Calculated properties

crystal, symmetry, system, theory, result
IrO₉V₃, C2/c, -, r2SCAN+U, cell volume per atom 15.4 Å3/atom
AsC₁₆Nb₄₈, P1, non-spin-polarized, DFT (r2SCAN), density ρ 7.84 g/cm^3; crystal binding energy relative to isolated atoms 7.00 eV per atom; D(E_F) 0.492 per eV per atom
Dy5BS4, I4/m, -, DFT (r2SCAN), bulk modulus K 96 GPa
LaPt5Ge3, Cmcm, -, DFT (r2SCAN), cell volume per atom 18.4 Å3/atom
CuLa₅Pb₃(112̄2) surface, P6₃/mcm, -, DFT (r2SCAN), surface energy γ 0.82 J/m2
Ge₄Ru₅Zn, P4/mmm, -, RPBE, N adsorption energy (RPBE) -0.58 eV
Ca2Hf7O16, R-3, "neutral O vacancy, O-rich", DFT (r2SCAN), energy of formation 6.20 eV
CuO₃₂Zr₁₅, P1, -, DFT (r2SCAN), density ρ 5.99 g/cm^3; energy above the convex hull of competing phases 67 meV per atom; crystal binding energy relative to isolated atoms 7.23 eV per atom